PET-OMAD-S (machine-learned potential) gives wurtzite Si<sub>0.5</sub>Ge<sub>0.5</sub> a Hill shear modulus of 47.13 GPa, an E<sub>Hill</sub> of 117.3 GPa and a total energy with respect to the R-3m structure of 1.32 meV per atom.
GGA-PBEsol predicts that rock-salt InSe (Fm-3m) has a bulk modulus of 59 GPa. Measurements on it find a bulk modulus of 51.2 GPa (rock-salt, high-pressure phase, equation of state extrapolated to zero pressure, powder XRD).
LDA gives AlGa<sub>2</sub>InN<sub>3</sub>P (Pm) a volume per atom of 13.9 Å³/atom.
GGA-PBEsol predicts that H<sub>3</sub>Mg<sub>3</sub>Sb (Pm-3m) has a calculated minimum direct energy gap of 1.540 eV.